Computed values

r²SCAN, with HSE06's ε∞ predicts that B-type gadolinium oxide has a max. Gamma-point phonon frequency (incl. LO/TO splitting) of 616 cm^-1 and a maximum refractive index n over all polarization directions of 2.03.